First-principles data

When C substituting for O (site 2 of 3) in thortveitite-type In2Ge2O7 [C2/m] (7.14% C) is calculated with r2SCAN meta-GGA, the net spin moment of the cell is 2 μB and the largest spin moment on one atom is 1.030 μB. When ordered In₀.₅Ga₀.₅Te(101) surface [I4/mcm, no. 140] (thickness t = 7.8 Å) is calculated with HSE06 hybrid DFT, the electron affinity is 3.81 eV. We ran HSE06 hybrid DFT on a (001) slab of Ba₂CoN₂ (approximately 13 Å thick, indexed in the unit cell of the ordered structure) and found that its ionization energy is 1.78 eV. When substitutional Zn on the Al site in AgAl [Fd3̄m, no. 227] (1-in-16 replacement) is calculated with HSE06 hybrid DFT, the substitution energy is 0.05 eV. We ran r2SCAN meta-GGA on TaNbSn [I4mm, no. 107] and found that its volume is 19.0 Å³/atom. When Y₂SnC(112̄0) surface [P6₃/mmc, no. 194] (thickness t = 3.6 Å) is calculated with HSE06 hybrid DFT (remark: doubtful), the computed smallest direct gap is 0.658 eV. We ran MACE-MPA-0 (machine-learned potential) on Bi substituting for Se (next to 1 Cu and 2 Sc) in BaScCuSe3 [P21/m] (1 in 12) and found that its substitution energy is 2.82 eV. We ran r2SCAN+SOC on CaYAuGe(110) surface [F4̄3m, no. 216] (thickness t = 10.1 Å) and found that its work function is 3.29 eV. When a neutral Ba vacancy defect in BaSrZnWO₆ [F4̄3m, no. 216] (40 atoms/cell) is calculated with HSE06 hybrid DFT, the net spin moment of the cell is 2 μB. We ran HSE06 hybrid DFT on substitutional As on the P site (next to 4 Sc, 4 Ti and 1 Zr) in ScZrTi₂P₂ [I4mm, no. 107] (1-in-10 replacement) and found that its substitution energy is 0.44 eV. We ran DFT (PBEsol) on substitutional Ag on the Ir site in Ca₄IrO₆ [R3̄c, no. 167] (1-in-4 replacement) (remark: doubtful: the cell isn't fully relaxed) and found that its net spin moment of the cell is 2 μB and its largest spin moment on one atom is 0.612 μB. When a (100) slab of NbPt (thickness ≈ 9 Å) is calculated with optB88-vdW, the work function is 4.95 eV. We ran r2SCAN+rVV10 on substitutional Re on the Mo site (next to 4 S and 2 Te) in a sheet of ordered MoS₁.₅Te₀.₅ (1-in-12 replacement) (remark: doubtful) and found that its work function is 4.74 eV. When BaCdOS [P63mc] is calculated with DFT (PBEsol), the formation energy is -1.72 eV/atom. When a (010) slab of VRh₅ (thickness ≈ 11 Å) is calculated with optB88-vdW, the work function is 5.07 eV. When LaCoSb₂(101) surface [P4/nmm, no. 129] (thickness t = 11.9 Å) is calculated with HSE06 hybrid DFT, the net magnetic moment is 0.47 μB/atom.